First-principles data

formula  symmetry  case  theory  remark  result
Rh₅Zn  P4/mmm, No. 123  (1 0 1) surface plane, slab thickness = 13.1 Å  optB86b-vdW  -  N(E) within ~0.2 eV of E_F 1.444 states/eV per atom
CrPd₄  I4/m, No. 87  (0 0 1) surface plane, slab thickness = 3.9 Å  HSEsol  not the ground state  N(E) within ~0.2 eV of E_F 0.365 states/eV per atom; spin polarisation in the vicinity of the Fermi level 29.04 %; highest spin magnetic moment among all atomic sites 3.661 Bohr magnetons
PdTi2Ge2  P4/mbm  -  r2SCAN meta-GGA  -  N(E) within ~0.2 eV of E_F 0.595 states/eV per atom
Co₂NiAl₄  R3m, No. 160  -  DFT (PBEsol)  -  N(E) within ~0.2 eV of E_F 0.644 states/eV per atom; spin polarisation in the vicinity of the Fermi level -19.18 %; highest spin magnetic moment among all atomic sites 0.607 Bohr magnetons
V₂MoCr  Fm-3m, No. 225  (1 1 0) surface plane, slab thickness = 6.3 Å  DFT-LDA  -  N(E) within ~0.2 eV of E_F 1.364 states/eV per atom
Pd₄Sn  Fdd2, No. 43  (1 0 0) surface plane, slab thickness = 7.2 Å  DFT (PBEsol)  doubtful: the cells may differ in a second way, such as a distortion that only some of them made, so their differences needn't come from the stated change  N(E) within ~0.2 eV of E_F 0.496 states/eV per atom
YAg₈  I4/mmm, No. 139  (1 1 0) surface plane, slab thickness = 18.6 Å  r2SCAN+D3(BJ)  -  N(E) within ~0.2 eV of E_F 0.437 states/eV per atom
Al₂PAs  P-6m2, No. 187  (11-20) surface plane, slab thickness = 7.3 Å  r2SCAN meta-GGA  -  N(E) within ~0.2 eV of E_F 0.191 states/eV per atom